Relaxed structures from a DFT study of Al(CH3)2Cl adsorbed on Al-terminated γ-TiAl(110) precovered with 3.7 CH3CH(CH3)O per nm²

They can include metastable forms and reference structures, such as a clean host or a free molecule. Learned potentials proposed many of the starting structures, and made any amorphous part.

A slab (Al49C17ClH41O5Ti36), relaxed in rev-vdW-DF2 with the first 48 atoms held:
149
Lattice="12.1905 0 0 -4.0635 11.2331 0 0 0 32.5" pbc="T T F"
Al 0 1.404 6
Al 4.064 1.404 6
Al 8.127 1.404 6
Al 0 4.212 6
Al 4.064 4.212 6
Al 8.127 4.212 6
Al 0 7.021 6
Al 4.064 7.021 6
Al 8.127 7.021 6
Al 0 9.829 6
Al 4.064 9.829 6
Al 8.127 9.829 6
Ti 2.032 0 7.404
Ti 6.095 0 7.404
Ti 10.159 0 7.404
Ti 2.032 2.808 7.404
Ti 6.095 2.808 7.404
Ti 10.159 2.808 7.404
Ti -2.032 5.617 7.404
Ti 2.032 5.617 7.404
Ti 6.095 5.617 7.404
Ti -2.032 8.425 7.404
Ti 2.032 8.425 7.404
Ti 6.095 8.425 7.404
Al 0 1.404 8.808
Al 4.064 1.404 8.808
Al 8.127 1.404 8.808
Al 0 4.212 8.808
Al 4.064 4.212 8.808
Al 8.127 4.212 8.808
Al 0 7.021 8.808
Al 4.064 7.021 8.808
Al 8.127 7.021 8.808
Al 0 9.829 8.808
Al 4.064 9.829 8.808
Al 8.127 9.829 8.808
Ti 2.032 0 10.212
Ti 6.095 0 10.212
Ti 10.159 0 10.212
Ti 2.032 2.808 10.212
Ti 6.095 2.808 10.212
Ti 10.159 2.808 10.212
Ti -2.032 5.617 10.212
Ti 2.032 5.617 10.212
Ti 6.095 5.617 10.212
Ti -2.032 8.425 10.212
Ti 2.032 8.425 10.212
Ti 6.095 8.425 10.212
Al 0.021 1.425 11.601
Al 4.067 1.403 11.617
Al 0.008 4.232 11.627
Al 4.073 4.236 11.599
Al 8.084 4.164 11.62
Al -0.007 7.017 11.606
Al 8.116 6.995 11.602
Al -0.018 9.829 11.63
Al 4.064 9.829 11.639
Al 8.153 9.827 11.604
Al 8.101 1.375 11.653
Al 4.083 7.084 11.699
Ti 2.078 0.075 12.941
Ti 10.042 5.55 12.933
Ti 6.007 2.74 13.006
Ti 10.236 2.776 12.954
Ti 2.02 2.876 13.008
Ti 2.069 5.716 12.986
Ti -2.051 8.368 12.978
Ti 6.165 11.204 12.956
Ti 6.117 5.635 13.076
Ti 6.302 8.416 13.132
Ti 1.877 8.515 13.2
Ti 1.967 11.136 13.254
Al 4.235 9.793 14.235
Al 4.054 4.241 14.264
Al 8.195 1.338 14.396
Al 0.032 1.434 14.432
Al -0.026 4.197 14.43
Al 8.154 4.156 14.392
Al -0.167 6.963 14.361
Al -0.467 9.826 14.43
Al 8.259 9.848 14.428
Al 8.299 6.952 14.506
Al 3.957 7.042 14.649
Al 3.705 1.491 14.707
O 1.297 9.825 14.963
O 0.123 0.019 15.72
O 8.162 2.769 15.69
O -0.103 5.625 15.707
Al 6.184 8.339 15.762
H 2.024 8.481 16.35
C 1.562 9.481 16.385
O 3.799 1.404 16.48
H 3.458 10.539 16.524
H 2.242 3.585 16.718
H 9.98 4.362 16.732
H 3.291 5.759 16.735
C 3.972 6.624 16.669
H 1.719 0.713 16.841
H 6.561 2.041 16.755
Cl 8.055 7.014 16.846
H -0.452 8.704 16.758
H 6.476 4.529 16.867
H -1.354 6.72 16.934
C 0.765 0.196 17.035
H 6.066 0.243 16.956
C 7.478 2.609 16.98
C -0.672 5.856 17.039
H -2.504 9.41 17.004
C 2.478 10.491 17.018
H 4.707 3.158 17.085
H 4.936 6.293 17.095
H -0.212 10.454 17.131
C 0.251 9.454 17.154
H 3.571 7.402 17.334
H 8.739 0.894 17.436
H -0.376 2 17.369
C 3.947 2.436 17.447
H 5.981 10.267 17.442
C -1.472 4.657 17.49
C 5.722 9.2 17.492
C 7.095 3.949 17.567
H 1.121 6.946 17.622
C 2.658 3.222 17.672
H -0.8 3.809 17.681
H 4.652 9.128 17.717
C -3.017 10.095 17.692
H 7.981 4.542 17.817
C -0.145 1.06 17.887
C 8.387 1.821 17.909
C 0.445 6.179 18.017
H 8.253 9.609 18.035
H 11.101 0.543 18.101
H 2.642 10.231 18.076
H 9.266 2.422 18.181
H 1.901 2.603 18.172
H 1.04 5.28 18.226
H 0.442 9.193 18.206
H 2.868 4.091 18.314
H 6.269 8.745 18.331
H 10.192 4.893 18.428
H 6.517 3.795 18.491
H -2.363 10.252 18.566
H 5.381 1.321 18.675
H 0.337 1.299 18.848
H 7.852 1.554 18.833
C 4.415 1.834 18.771
H 0.018 6.541 18.966
H 3.673 1.098 19.122
H 4.512 2.614 19.542

A slab (Al49C17ClH41O5Ti36), relaxed in rev-vdW-DF2 with the first 48 atoms held:
149
Lattice="12.1905 0 0 -4.0635 11.2331 0 0 0 32.5" pbc="T T F"
Al 0 1.404 6
Al 4.064 1.404 6
Al 8.127 1.404 6
Al 0 4.212 6
Al 4.064 4.212 6
Al 8.127 4.212 6
Al 0 7.021 6
Al 4.064 7.021 6
Al 8.127 7.021 6
Al 0 9.829 6
Al 4.064 9.829 6
Al 8.127 9.829 6
Ti 2.032 0 7.404
Ti 6.095 0 7.404
Ti 10.159 0 7.404
Ti 2.032 2.808 7.404
Ti 6.095 2.808 7.404
Ti 10.159 2.808 7.404
Ti -2.032 5.617 7.404
Ti 2.032 5.617 7.404
Ti 6.095 5.617 7.404
Ti -2.032 8.425 7.404
Ti 2.032 8.425 7.404
Ti 6.095 8.425 7.404
Al 0 1.404 8.808
Al 4.064 1.404 8.808
Al 8.127 1.404 8.808
Al 0 4.212 8.808
Al 4.064 4.212 8.808
Al 8.127 4.212 8.808
Al 0 7.021 8.808
Al 4.064 7.021 8.808
Al 8.127 7.021 8.808
Al 0 9.829 8.808
Al 4.064 9.829 8.808
Al 8.127 9.829 8.808
Ti 2.032 0 10.212
Ti 6.095 0 10.212
Ti 10.159 0 10.212
Ti 2.032 2.808 10.212
Ti 6.095 2.808 10.212
Ti 10.159 2.808 10.212
Ti -2.032 5.617 10.212
Ti 2.032 5.617 10.212
Ti 6.095 5.617 10.212
Ti -2.032 8.425 10.212
Ti 2.032 8.425 10.212
Ti 6.095 8.425 10.212
Al -0.003 1.418 11.62
Al 4.059 1.409 11.608
Al 8.125 1.42 11.618
Al 0.011 4.206 11.631
Al 4.063 4.199 11.615
Al 8.124 4.206 11.63
Al 0.01 7.026 11.63
Al 4.064 7.034 11.618
Al 8.124 7.026 11.631
Al -0.004 9.814 11.618
Al 4.062 9.823 11.608
Al 8.124 9.814 11.62
Ti 6.082 0.002 12.909
Ti -2.016 5.615 12.927
Ti -2.046 11.231 12.915
Ti 6.08 11.23 12.914
Ti 2.032 2.804 13.047
Ti 2.093 5.618 12.969
Ti 6.058 5.616 12.984
Ti 2.027 8.428 13.045
Ti 6.102 2.811 13.051
Ti 10.154 2.813 13.068
Ti -2.034 8.42 13.069
Ti 6.104 8.422 13.054
Al 0.021 1.418 14.425
Al 4.09 1.428 14.41
Al 8.132 1.407 14.428
Al -0.027 4.203 14.428
Al 4.064 4.215 14.353
Al 8.113 4.203 14.426
Al -0.029 7.035 14.424
Al 4.066 7.019 14.356
Al 8.121 7.025 14.432
Al 0.015 9.823 14.428
Al 4.087 9.801 14.408
Al 8.14 9.818 14.429
O 3.943 0.027 15.713
O 12.057 0.004 15.72
O 0.224 5.625 15.716
O 8.252 5.608 15.735
O 3.929 11.2 15.704
H 2.193 5.647 16.357
H 2.038 0.149 16.524
H 10.142 0.064 16.513
H -1.992 5.668 16.459
H 2.037 11.053 16.537
C 1.185 5.643 16.818
C 11.176 0.014 16.892
C 3.076 0.085 16.892
C 9.175 5.599 16.869
C 3.077 11.132 16.896
H 9.28 3.441 16.968
H 1.177 3.489 17.026
H 5.628 5.367 17
H 1.131 7.799 16.988
H 6.996 2.053 17.096
H 3.298 2.238 17.077
H 11.323 2.163 17.125
H 3.347 8.983 17.088
H 7.02 9.089 17.065
H -1.075 9.161 17.094
H 9.089 7.741 17.161
C 9.023 4.291 17.62
C 1.012 4.384 17.645
C 0.996 6.912 17.626
C 7.311 1.18 17.691
C 11.475 1.25 17.721
C 3.417 1.331 17.692
C 8.902 6.817 17.729
C 3.444 9.896 17.698
C -0.811 10.044 17.699
C 7.31 9.962 17.672
H 5.299 3.798 17.76
H 4.06 5.083 17.769
C 5.139 4.882 17.864
H 8.362 1.317 17.989
H 7.988 4.155 17.97
H 0.23 9.936 18.041
H 8.364 9.852 17.974
H 0.322 1.239 18.088
H 4.454 1.29 18.057
H -0.001 4.335 18.076
H 7.848 6.842 18.06
H -0.011 6.947 18.072
H 4.478 9.953 18.067
H 1.741 6.962 18.436
H 9.693 4.267 18.495
H 1.741 4.366 18.471
H 6.698 1.146 18.606
H 10.801 1.295 18.592
H 2.746 1.421 18.562
H 9.55 6.822 18.62
H 2.777 9.793 18.568
H 6.691 9.96 18.581
H -1.465 10.06 18.585
Al 5.843 5.597 19.531
Cl 5.17 7.552 20.07
H 7.277 3.694 20.517
C 7.038 4.728 20.807
H 7.986 5.282 20.892
H 6.593 4.709 21.814

A slab (Al49C17ClH41O5Ti36), relaxed in rev-vdW-DF2 with the first 48 atoms held:
149
Lattice="12.1905 0 0 -4.0635 11.2331 0 0 0 32.5" pbc="T T F"
Al 0 1.404 6
Al 4.064 1.404 6
Al 8.127 1.404 6
Al 0 4.212 6
Al 4.064 4.212 6
Al 8.127 4.212 6
Al 0 7.021 6
Al 4.064 7.021 6
Al 8.127 7.021 6
Al 0 9.829 6
Al 4.064 9.829 6
Al 8.127 9.829 6
Ti 2.032 0 7.404
Ti 6.095 0 7.404
Ti 10.159 0 7.404
Ti 2.032 2.808 7.404
Ti 6.095 2.808 7.404
Ti 10.159 2.808 7.404
Ti -2.032 5.617 7.404
Ti 2.032 5.617 7.404
Ti 6.095 5.617 7.404
Ti -2.032 8.425 7.404
Ti 2.032 8.425 7.404
Ti 6.095 8.425 7.404
Al 0 1.404 8.808
Al 4.064 1.404 8.808
Al 8.127 1.404 8.808
Al 0 4.212 8.808
Al 4.064 4.212 8.808
Al 8.127 4.212 8.808
Al 0 7.021 8.808
Al 4.064 7.021 8.808
Al 8.127 7.021 8.808
Al 0 9.829 8.808
Al 4.064 9.829 8.808
Al 8.127 9.829 8.808
Ti 2.032 0 10.212
Ti 6.095 0 10.212
Ti 10.159 0 10.212
Ti 2.032 2.808 10.212
Ti 6.095 2.808 10.212
Ti 10.159 2.808 10.212
Ti -2.032 5.617 10.212
Ti 2.032 5.617 10.212
Ti 6.095 5.617 10.212
Ti -2.032 8.425 10.212
Ti 2.032 8.425 10.212
Ti 6.095 8.425 10.212
Al 0 1.431 11.608
Al 4.059 1.412 11.592
Al 8.116 1.406 11.616
Al 4.086 4.231 11.621
Al 8.099 4.197 11.61
Al 0.013 6.989 11.627
Al 4.083 7.049 11.645
Al -0.01 9.819 11.602
Al 4.073 9.825 11.639
Al 8.121 9.822 11.604
Al 0.013 4.213 11.656
Al 8.106 7.026 11.655
Ti 1.994 0.015 12.916
Ti 6.05 0.014 12.893
Ti 2.115 2.84 13.002
Ti 10.128 2.794 13.003
Ti 2.157 5.609 13.032
Ti 10.111 5.596 12.952
Ti -1.985 8.406 12.968
Ti 1.979 8.412 13.032
Ti 6.141 11.214 12.99
Ti 6.034 2.834 13.055
Ti 6.094 5.67 13.118
Ti 6.112 8.424 13.163
Al 8.122 4.186 14.295
Al 8.229 9.834 14.278
Al 0.057 1.36 14.372
Al 4.061 1.374 14.401
Al 8.123 1.431 14.386
Al -0.089 7.04 14.407
Al 0.003 9.815 14.398
Al 3.958 9.852 14.415
Al 3.944 7.07 14.507
Al 0.177 4.207 14.653
Al 8.34 7.01 14.684
Al 3.992 4.181 14.753
O 7.908 0.066 15.704
O -0.172 2.692 15.716
O -0.287 11.189 15.699
O 0.139 5.722 15.78
Al 6.113 8.479 15.792
H 1.759 0.098 16.117
H 6.061 0.714 16.389
H 2.03 6.307 16.383
O 4.112 4.177 16.507
H 6.783 4.514 16.488
H 9.818 6.339 16.628
C 8.841 6.847 16.64
C 2.698 0.003 16.697
H 10.309 0.746 16.665
H 9.539 3.263 16.68
H 2.164 9.463 16.702
C 6.968 0.259 16.826
H -1.545 9.086 16.84
C 1.077 6.071 16.878
Cl 4.27 7.298 16.855
H 0.435 8.13 16.886
H 2.913 2.146 16.985
H 12.006 0.409 17.095
C -0.674 2.509 17.092
H 8.976 7.82 17.128
H -1.515 4.511 17.223
C 11.147 1.061 17.305
H 5.281 2.681 17.308
H 1.693 4.047 17.337
H 8.155 6.252 17.258
H 7.845 2.169 17.369
C 10.375 3.466 17.366
C 5.026 3.744 17.501
C 6.318 4.55 17.486
C -1.41 9.957 17.496
C 2.552 10.166 17.454
C 2.881 1.217 17.575
C 0.539 7.29 17.587
C 6.69 9.102 17.587
H 7.663 9.608 17.616
H 0.175 2.744 17.748
H 6.108 5.601 17.723
C 7.584 1.209 17.832
C 1.3 4.937 17.844
H 3.426 9.707 17.938
H -0.445 7.085 18.035
H 5.928 9.781 18.003
H -0.491 9.827 18.087
H 3.813 1.135 18.154
H 7.035 4.162 18.226
H 6.747 8.222 18.247
H -2.262 9.987 18.194
H 1.773 10.321 18.216
H 8.488 0.771 18.28
H 2.043 1.286 18.288
H 10.866 0.902 18.357
H 10.022 3.344 18.403
H 0.389 4.707 18.414
H 1.239 7.599 18.377
H 6.861 1.411 18.639
H 2.073 5.259 18.554
C 4.405 3.853 18.895
H 3.447 3.327 18.971
H 4.242 4.913 19.145
H 5.092 3.431 19.646

A slab (Al49C17ClH41O5Ti36), relaxed in rev-vdW-DF2 with the first 48 atoms held:
149
Lattice="12.1905 0 0 -4.0635 11.2331 0 0 0 32.5" pbc="T T F"
Al 0 1.404 6
Al 4.064 1.404 6
Al 8.127 1.404 6
Al 0 4.212 6
Al 4.064 4.212 6
Al 8.127 4.212 6
Al 0 7.021 6
Al 4.064 7.021 6
Al 8.127 7.021 6
Al 0 9.829 6
Al 4.064 9.829 6
Al 8.127 9.829 6
Ti 2.032 0 7.404
Ti 6.095 0 7.404
Ti 10.159 0 7.404
Ti 2.032 2.808 7.404
Ti 6.095 2.808 7.404
Ti 10.159 2.808 7.404
Ti -2.032 5.617 7.404
Ti 2.032 5.617 7.404
Ti 6.095 5.617 7.404
Ti -2.032 8.425 7.404
Ti 2.032 8.425 7.404
Ti 6.095 8.425 7.404
Al 0 1.404 8.808
Al 4.064 1.404 8.808
Al 8.127 1.404 8.808
Al 0 4.212 8.808
Al 4.064 4.212 8.808
Al 8.127 4.212 8.808
Al 0 7.021 8.808
Al 4.064 7.021 8.808
Al 8.127 7.021 8.808
Al 0 9.829 8.808
Al 4.064 9.829 8.808
Al 8.127 9.829 8.808
Ti 2.032 0 10.212
Ti 6.095 0 10.212
Ti 10.159 0 10.212
Ti 2.032 2.808 10.212
Ti 6.095 2.808 10.212
Ti 10.159 2.808 10.212
Ti -2.032 5.617 10.212
Ti 2.032 5.617 10.212
Ti 6.095 5.617 10.212
Ti -2.032 8.425 10.212
Ti 2.032 8.425 10.212
Ti 6.095 8.425 10.212
Al 0.001 1.418 11.624
Al 4.055 1.41 11.63
Al 8.132 1.411 11.629
Al 0.004 4.204 11.612
Al 4.066 4.197 11.619
Al 8.13 4.196 11.617
Al -0.001 7.032 11.615
Al 4.065 7.035 11.618
Al 8.131 7.027 11.606
Al -0.012 9.825 11.63
Al 4.068 9.823 11.624
Al 8.128 9.821 11.621
Ti 6.085 0.001 12.921
Ti -2.024 5.614 12.908
Ti 2.047 5.609 12.913
Ti 6.109 5.619 12.911
Ti 1.977 0.004 12.979
Ti 10.195 0.004 12.985
Ti -2.029 8.428 13.048
Ti 6.103 8.418 13.041
Ti 2.044 2.808 13.059
Ti 6.098 2.813 13.057
Ti 10.148 2.812 13.059
Ti 2.011 8.421 13.052
Al -0.006 1.402 14.369
Al 4.117 1.411 14.434
Al 8.108 1.432 14.425
Al -0.02 4.189 14.418
Al 4.059 4.203 14.439
Al 8.116 4.223 14.433
Al -0.029 7.031 14.415
Al 4.035 7.029 14.406
Al 8.098 7.044 14.413
Al 0.042 9.824 14.439
Al 4.062 9.783 14.371
Al 8.121 9.834 14.368
O 3.955 11.191 15.645
O 3.921 0.002 15.743
O 0.115 5.608 15.702
O 4.202 5.633 15.721
O 8.232 5.649 15.727
H 1.953 0.172 16.373
H 2.039 5.729 16.46
H -2.075 6.031 16.499
H 5.964 6.292 16.575
C 2.951 0.047 16.84
H 5.924 3.816 16.757
H 9.626 3.654 16.929
C 1.015 5.638 16.859
C 5.04 5.79 16.911
C 9.119 5.763 16.889
H -1.306 9.126 16.944
H 6.327 1.531 16.993
H 1.096 3.473 16.979
H 2.635 10.302 16.962
C 3.499 10.995 17.006
H 3.201 2.177 17.118
H 0.847 7.781 17.123
H 8.508 7.822 17.247
H 4.995 9.427 17.295
H 3.876 7.549 17.437
C 5.376 4.43 17.488
C 7.124 1.084 17.604
H 7.973 1.786 17.644
C 0.886 4.338 17.628
C 9.203 4.423 17.597
C -1.079 9.975 17.609
C 3.258 1.25 17.71
C 0.681 6.858 17.7
H -0.004 0.472 17.777
H 4.455 3.901 17.779
C 8.607 6.871 17.795
C 4.641 10.348 17.779
H 5.496 11.053 17.759
H 8.206 4.097 17.93
C 4.313 6.664 17.923
H 11.092 1.858 17.975
H -0.126 4.224 18.044
H -0.37 6.833 18.028
H 4.266 1.169 18.145
H -0.089 9.815 18.066
H 7.626 6.617 18.225
H 5.998 4.546 18.39
H 3.501 6.104 18.41
H -1.836 9.988 18.41
C 11.7 1.121 18.523
H 2.528 1.324 18.529
H 1.607 4.318 18.462
H 9.849 4.505 18.485
H 6.747 0.939 18.628
H 1.321 6.897 18.595
H 9.308 7.038 18.628
H 5.012 7.007 18.703
H 4.332 10.104 18.809
H 0.302 1.684 19.043
Al 10.626 0.096 19.788
Cl 7.203 9.327 20.185
H 8.72 1.681 20.463
C 9.241 0.84 20.946
H 8.491 0.092 21.243
H 9.689 1.229 21.876

A slab (Al49C17ClH41O5Ti36), relaxed in rev-vdW-DF2 with the first 48 atoms held:
149
Lattice="12.1905 0 0 -4.0635 11.2331 0 0 0 32.5" pbc="T T F"
Al 0 1.404 6
Al 4.064 1.404 6
Al 8.127 1.404 6
Al 0 4.212 6
Al 4.064 4.212 6
Al 8.127 4.212 6
Al 0 7.021 6
Al 4.064 7.021 6
Al 8.127 7.021 6
Al 0 9.829 6
Al 4.064 9.829 6
Al 8.127 9.829 6
Ti 2.032 0 7.404
Ti 6.095 0 7.404
Ti 10.159 0 7.404
Ti 2.032 2.808 7.404
Ti 6.095 2.808 7.404
Ti 10.159 2.808 7.404
Ti -2.032 5.617 7.404
Ti 2.032 5.617 7.404
Ti 6.095 5.617 7.404
Ti -2.032 8.425 7.404
Ti 2.032 8.425 7.404
Ti 6.095 8.425 7.404
Al 0 1.404 8.808
Al 4.064 1.404 8.808
Al 8.127 1.404 8.808
Al 0 4.212 8.808
Al 4.064 4.212 8.808
Al 8.127 4.212 8.808
Al 0 7.021 8.808
Al 4.064 7.021 8.808
Al 8.127 7.021 8.808
Al 0 9.829 8.808
Al 4.064 9.829 8.808
Al 8.127 9.829 8.808
Ti 2.032 0 10.212
Ti 6.095 0 10.212
Ti 10.159 0 10.212
Ti 2.032 2.808 10.212
Ti 6.095 2.808 10.212
Ti 10.159 2.808 10.212
Ti -2.032 5.617 10.212
Ti 2.032 5.617 10.212
Ti 6.095 5.617 10.212
Ti -2.032 8.425 10.212
Ti 2.032 8.425 10.212
Ti 6.095 8.425 10.212
Al -0.021 1.396 11.619
Al 4.076 1.422 11.643
Al 8.136 1.415 11.605
Al -0.026 4.208 11.637
Al 4.061 4.202 11.635
Al 8.15 4.235 11.626
Al -0.014 7.02 11.625
Al 4.059 7.003 11.632
Al 8.142 7.027 11.63
Al 0.007 9.844 11.603
Al 4.057 9.797 11.594
Al 8.128 9.822 11.617
Ti -2.034 11.23 12.913
Ti 6.196 0.012 12.983
Ti 6.182 2.818 13.044
Ti 10.139 2.814 13.038
Ti 1.969 5.594 12.997
Ti 6.114 5.61 12.997
Ti 1.992 8.406 12.979
Ti 6.106 8.423 12.992
Ti 6.015 11.221 12.954
Ti 1.94 2.804 13.074
Ti -1.982 5.641 13.132
Ti -2.015 8.423 13.071
Al 4.033 4.145 14.323
Al 8.133 4.25 14.346
Al 8.072 7.031 14.341
Al -0.091 1.38 14.43
Al 4.094 1.454 14.39
Al 0.035 9.849 14.359
Al 4.019 9.817 14.383
Al 8.09 9.804 14.408
Al 0.013 4.188 14.509
Al 0.146 7.068 14.516
Al 8.135 1.391 14.65
Al 3.918 7.01 14.718
O 4.171 0.033 15.643
O 4.124 5.44 15.711
O -4.04 11.193 15.729
O 4 8.521 15.815
Al -1.787 6.059 15.921
H 1.998 0.021 16.298
O 8.281 1.013 16.378
H 0.932 7.52 16.592
H 4.481 3.695 16.688
C -0.154 7.343 16.711
H 6.454 9.43 16.691
C -3.039 11.215 16.808
Cl -0.585 4.209 16.878
H -0.622 8.318 16.919
H 1.685 9.586 16.871
H 9.836 2.233 16.995
C 4.282 4.736 16.998
H 6.191 7.704 17.016
H -3.073 9.051 17.001
H 1.052 2.135 17.064
H 6.375 5.223 17.077
C 0.3 11.211 17.091
H 2.449 11.184 17.08
H 7.64 3.431 17.204
H 2.178 4.275 17.163
H 8.267 7.004 17.205
C 4.415 8.93 17.172
H 4.202 10.006 17.198
H 5.186 1.941 17.338
C 5.906 8.719 17.322
C 8.947 1.724 17.416
H 3.391 1.902 17.37
C 9.131 6.358 17.427
C 1.614 10.544 17.4
H -0.529 10.603 17.487
C 0.826 1.229 17.644
H -0.214 6.719 17.616
C -3.134 9.948 17.635
C 4.304 1.374 17.672
H 8.731 5.386 17.75
C 2.97 4.748 17.759
C 5.512 5.185 17.757
H -0.211 1.298 17.999
C 8.016 2.775 18.002
H 2.64 5.767 17.998
H 2.554 8.141 18.008
H 10.096 0.01 18.093
H 5.405 6.163 18.234
H 8.121 9.915 18.208
H 9.661 6.802 18.288
C 3.614 8.239 18.265
H 6.207 8.864 18.371
H -2.302 9.905 18.355
C 9.413 0.764 18.505
H 1.489 1.208 18.523
H 7.15 2.288 18.481
H 5.73 4.45 18.547
H 4.004 7.247 18.502
H 1.691 10.356 18.483
H 3.077 4.191 18.703
H 4.328 1.325 18.773
H 8.53 3.393 18.755
H 8.55 0.251 18.962
H 3.683 8.845 19.183
H 9.941 1.313 19.3

A slab (Al49C17ClH41O5Ti36), relaxed in rev-vdW-DF2 with the first 48 atoms held:
149
Lattice="12.1905 0 0 -4.0635 11.2331 0 0 0 32.5" pbc="T T F"
Al 0 1.404 6
Al 4.064 1.404 6
Al 8.127 1.404 6
Al 0 4.212 6
Al 4.064 4.212 6
Al 8.127 4.212 6
Al 0 7.021 6
Al 4.064 7.021 6
Al 8.127 7.021 6
Al 0 9.829 6
Al 4.064 9.829 6
Al 8.127 9.829 6
Ti 2.032 0 7.404
Ti 6.095 0 7.404
Ti 10.159 0 7.404
Ti 2.032 2.808 7.404
Ti 6.095 2.808 7.404
Ti 10.159 2.808 7.404
Ti -2.032 5.617 7.404
Ti 2.032 5.617 7.404
Ti 6.095 5.617 7.404
Ti -2.032 8.425 7.404
Ti 2.032 8.425 7.404
Ti 6.095 8.425 7.404
Al 0 1.404 8.808
Al 4.064 1.404 8.808
Al 8.127 1.404 8.808
Al 0 4.212 8.808
Al 4.064 4.212 8.808
Al 8.127 4.212 8.808
Al 0 7.021 8.808
Al 4.064 7.021 8.808
Al 8.127 7.021 8.808
Al 0 9.829 8.808
Al 4.064 9.829 8.808
Al 8.127 9.829 8.808
Ti 2.032 0 10.212
Ti 6.095 0 10.212
Ti 10.159 0 10.212
Ti 2.032 2.808 10.212
Ti 6.095 2.808 10.212
Ti 10.159 2.808 10.212
Ti -2.032 5.617 10.212
Ti 2.032 5.617 10.212
Ti 6.095 5.617 10.212
Ti -2.032 8.425 10.212
Ti 2.032 8.425 10.212
Ti 6.095 8.425 10.212
Al 0 1.414 11.62
Al 4.054 1.411 11.63
Al 8.133 1.411 11.63
Al 0.003 4.204 11.606
Al 4.065 4.198 11.618
Al 8.13 4.196 11.618
Al 0 7.035 11.614
Al 4.064 7.035 11.617
Al 8.133 7.027 11.608
Al -0.01 9.826 11.628
Al 4.069 9.823 11.627
Al 8.128 9.819 11.621
Ti 6.085 0.004 12.925
Ti -2.018 5.618 12.91
Ti 2.039 5.611 12.911
Ti 6.11 5.619 12.913
Ti 1.982 0.001 12.975
Ti 2.034 2.809 13.049
Ti 10.152 2.811 13.047
Ti 6.098 8.415 13.043
Ti 6.129 11.231 12.984
Ti 6.094 2.814 13.067
Ti -2.019 8.427 13.051
Ti 2.011 8.421 13.054
Al -0.007 1.399 14.361
Al 4.106 1.417 14.434
Al 8.108 1.435 14.431
Al -0.029 4.185 14.409
Al 4.043 4.208 14.422
Al 8.119 4.215 14.427
Al -0.014 7.023 14.434
Al 4.033 7.03 14.404
Al 8.113 7.047 14.414
Al 0.049 9.826 14.438
Al 4.039 9.785 14.389
Al 8.121 9.832 14.361
O 4.047 11.198 15.646
O 3.893 0.01 15.736
O 0.115 5.581 15.716
O 4.167 5.64 15.726
O 8.25 5.642 15.714
H -2.148 11.142 16.356
H 2.006 5.386 16.544
H 6.096 5.686 16.486
H -2.052 5.725 16.565
C -1.148 11.221 16.826
H 2.813 2.148 16.942
C 0.969 5.501 16.904
C 5.064 5.693 16.875
C 9.093 5.672 16.913
H 5.071 7.854 17.019
H 0.621 3.364 17.106
H 5.014 3.531 17.13
H 9.194 3.513 17.096
H 1.176 7.653 17.093
H 8.901 7.825 17.121
H -0.999 9.08 17.084
C 3.996 11.06 17.097
H 6.029 0.561 17.172
H 6.113 10.607 17.222
H 3.69 10.013 17.29
H 9.779 1.092 17.463
H 7.27 1.811 17.471
C 2.999 1.288 17.605
C 4.817 6.981 17.644
C 9.447 0.063 17.673
C 6.997 0.758 17.654
C 0.568 4.28 17.716
C 4.846 4.447 17.72
C 8.878 4.385 17.692
C 0.843 6.791 17.694
C 8.76 6.913 17.724
C -0.896 9.997 17.685
H 3.761 7.06 17.944
H 7.817 4.266 17.962
H -0.202 6.958 18.002
H 3.988 1.404 18.074
H -0.457 4.382 18.102
H 3.823 4.415 18.131
H 7.721 6.886 18.085
H 0.116 10.022 18.12
H 2.233 1.298 18.397
H 5.595 4.436 18.535
H 5.444 7.019 18.549
H -1.631 9.949 18.504
H 1.249 4.155 18.573
H 9.461 4.396 18.626
H 1.462 6.744 18.604
H 9.422 6.978 18.603
H 6.896 0.612 18.741
H 5.376 11.144 18.764
H 5.844 2.157 20.321
H 3.36 6.509 20.488
H 4.082 2.036 20.567
H 2.374 5.023 20.584
C 5.001 2.524 20.925
Al 4.877 4.468 20.874
C 3.252 5.541 20.998
Cl 6.726 5.537 21.003
H 5.175 2.181 21.958
H 3.028 5.759 22.056
